Al₂Tl₂SSe₃ (P3m1) was studied in DFT-PBEsol, where its lowest optical phonon at the zone centre (negative if imaginary) equals 31.35 cm⁻¹.